Simulation summary

In3BAs3Sb [Pm] by DFT-PBEsol → bulk modulus B$_0$ 57 GPa
Cu$_2$NiSr [R3m] by DFT-HSE06 → bulk modulus B$_0$ 58 GPa